Task: estimate the PBE0-1/3 result for a neutral P-on-B antisite (PB) in BCa3O3P (P63/mmc, no. 194) (calculated in a cell of 48 atoms).
Answer: calculated max. energy gap near EF 4.400 eV and calculated energy gap between occupied and unoccupied states 4.400 eV

Q: What does hybrid DFT (HSE06) give for the Mo8Ta3 (100) surface (C2/m, no. 12) (11.3 Å thick film)?
A: The E_vac − EF is 3.51 eV.